Within DFT-HSE06, a neutral Rh interstitial in Mg2RhGa in P63/mmc (32-atom cell) is found to have an electronic DOS in a window of about ±0.4 eV centered on the Fermi energy of 0.346 states/eV per atom.
Within DFT-PBEsol, a neutral Pd-on-Cu antisite (next to 6 Cu and 8 Pd) in Pd6Cu5Ge in Immm (24-atom cell) is found to have an electronic DOS in a window of about ±0.4 eV centered on the Fermi energy of 0.349 states/eV per atom.
Neutral C$_{\mathrm{i}}$ in Ti$_2$NbC$_2$N in I4mm (30-site supercell) was studied in DFT-r2SCAN, where its electronic DOS in a window of about ±0.4 eV centered on the Fermi energy equals 0.332 states/eV per atom.
Hf5TiMo2N8 in P2/m was studied in SOGGA, where its electronic DOS in a window of about ±0.4 eV centered on the Fermi energy equals 0.420 states/eV per atom.
GeSiC$_3$ in Imm2 was studied in DFT-HSE06 (remark: doubtful: the average over energy may be far from the value at the Fermi level itself, and can even change the other way), where its electronic DOS in a window of about ±0.4 eV centered on the Fermi energy equals 0.062 states/eV per atom.
Ru$_{\mathrm{Ta}}$ (13-fold site) in tantalum selenide Ta$_2$Se in P4/nmm (substituted fraction x = 1/16) was studied in rVV10, where its electronic DOS in a window of about ±0.4 eV centered on the Fermi energy equals 0.577 states/eV per atom.
Within MS2, NbGeC2 in P3m1 is found to have an electronic DOS in a window of about ±0.4 eV centered on the Fermi energy of 0.305 states/eV per atom.
The point defect S_N (site 1 of 4) in TiNbW₄N₆ in #25 (site fraction 1/12) was studied in r²SCAN+SOC, where its electronic DOS in a window of about ±0.4 eV centered on the Fermi energy equals 0.416 states/eV per atom.